Calculated properties

crystal, space group, system, theory, result, measured
CaSF, "Cmce, orthorhombic", -, r2SCAN meta-GGA, D_calc 2.94 g cm⁻³; energy above the lowest-energy combination of other phases 52 meV per atom; cohesion energy 4.85 eV per atom, -
TiO2, P-3m1, -, r2SCAN meta-GGA, D_calc 3.64 g cm⁻³; cohesion energy 6.61 eV per atom, "TiO2 (phase not stated): density 4.26 g/cm³ (theoretical density); TiO2 (rutile, P42/mnm): cohesive energy 458 kcal/mol"
rhenium boride Re₂B₃, "P3̄m1, trigonal", -, r2SCAN meta-GGA, D_calc 13.96 g cm⁻³; energy above the lowest-energy combination of other phases 2 meV per atom; cohesion energy 7.15 eV per atom; DOS(EF) 0.26 per eV per atom, -
KNb13Bi2, P4/nmm, -, r2SCAN+rVV10, D_calc 7.64 g cm⁻³; energy above the lowest-energy combination of other phases 43 meV per atom; cohesion energy 5.91 eV per atom; DOS(EF) 1.03 per eV per atom, -
half-Heusler PdYSb, -, -, r2SCAN meta-GGA, D_calc 7.41 g cm⁻³; energy above the lowest-energy combination of other phases -141 meV per atom; cohesion energy 4.83 eV per atom, -
strontium hafnium phosphide SrHfP₂, "R3̄m, rhombohedral", -, r2SCAN meta-GGA, D_calc 6.00 g cm⁻³; energy above the lowest-energy combination of other phases -55 meV per atom; cohesion energy 5.16 eV per atom; DOS(EF) 0.09 per eV per atom, -
rhodium tin fluoride RhSnF₇, "C222₁, orthorhombic", -, r2SCAN meta-GGA, D_calc 5.23 g cm⁻³; energy above the lowest-energy combination of other phases 27 meV per atom; cohesion energy 3.89 eV per atom, -
CsRbNi18In16Sb4, R3m, -, r2SCAN+rVV10, D_calc 7.82 g cm⁻³; energy above the lowest-energy combination of other phases 47 meV per atom; cohesion energy 3.82 eV per atom; DOS(EF) 0.51 per eV per atom, -
W₈N₁₂H, "Cm, monoclinic", no spin, r2SCAN meta-GGA, D_calc 12.45 g cm⁻³; cohesion energy 6.41 eV per atom; DOS(EF) 0.165 per eV per atom, -
NaMn2V2(PO4)3, C2/c, -, r2SCAN+U, D_calc 3.85 g cm⁻³; energy above the lowest-energy combination of other phases 11 meV per atom, -
cobalt titanium selenide CoTi₂Se₄, "C2/m, monoclinic", -, r2SCAN meta-GGA, D_calc 5.88 g cm⁻³; energy above the lowest-energy combination of other phases 25 meV per atom; cohesion energy 4.55 eV per atom; DOS(EF) 0.46 per eV per atom, -
mercury zinc telluride HgZnTe₂, "P4̄m2, tetragonal", -, r2SCAN+rVV10, D_calc 6.93 g cm⁻³; energy above the lowest-energy combination of other phases 11 meV per atom; cohesion energy 2.19 eV per atom, -
Rb3Zr8W44Bi8, P4/mmm, no spin, r2SCAN+rVV10, D_calc 12.72 g cm⁻³; cohesion energy 7.03 eV per atom; DOS(EF) 0.371 per eV per atom, -
calcium hafnium nitride CaHfN₂, "R3̄m, rhombohedral", -, r2SCAN meta-GGA, D_calc 7.89 g cm⁻³; energy above the lowest-energy combination of other phases -187 meV per atom; cohesion energy 6.35 eV per atom, -
AuSr₁₂Tl₁₁Br₂₄Cl₁₂, "Imm2, orthorhombic", -, r2SCAN+rVV10, D_calc 4.87 g cm⁻³; cohesion energy 3.65 eV per atom, -
(NH₄)₂Cd(NH₃)₂(C₂O₄)Cl₂, "P1̄, triclinic", -, r2SCAN+rVV10, D_calc 2.20 g cm⁻³; energy above the lowest-energy combination of other phases 27 meV per atom; cohesion energy 3.84 eV per atom, -
calcium rhodium silicide CaRhSi, "P4/nmm, tetragonal", -, r2SCAN meta-GGA, D_calc 4.85 g cm⁻³; cohesion energy 4.96 eV per atom; DOS(EF) 0.452 per eV per atom, -
lithium nickel boride Li₂Ni₂B, "P4/mbm, tetragonal", -, r2SCAN meta-GGA, D_calc 4.32 g cm⁻³; energy above the lowest-energy combination of other phases 27 meV per atom; cohesion energy 3.92 eV per atom; DOS(EF) 0.21 per eV per atom, -
intermetallic Ag₆Hg₃In₂, "P3̄, trigonal", -, r2SCAN meta-GGA, D_calc 10.89 g cm⁻³; cohesion energy 2.13 eV per atom; DOS(EF) 0.306 per eV per atom, -
BaTaF6, R-3, -, r2SCAN meta-GGA, D_calc 6.06 g cm⁻³; energy above the lowest-energy combination of other phases 123 meV per atom; cohesion energy 5.57 eV per atom, -
ScSbO₄, "I4₁md, tetragonal", -, r2SCAN+rVV10, D_calc 5.43 g cm⁻³; cohesion energy 5.67 eV per atom, -
chromium boride Cr₅B₄, "P4₂/mmc, tetragonal", -, r2SCAN meta-GGA, D_calc 6.41 g cm⁻³; energy above the lowest-energy combination of other phases 46 meV per atom; cohesion energy 5.02 eV per atom; DOS(EF) 0.50 per eV per atom, -
intermetallic NdYb₂Ag₂, "P4/mbm, tetragonal", -, r2SCAN meta-GGA, D_calc 8.58 g cm⁻³; energy above the lowest-energy combination of other phases 29 meV per atom; DOS(EF) 1.08 per eV per atom, -
intermetallic LaYNiGa₂, "Cmcm, orthorhombic", -, r2SCAN meta-GGA, D_calc 6.56 g cm⁻³; cohesion energy 4.18 eV per atom; DOS(EF) 0.864 per eV per atom, -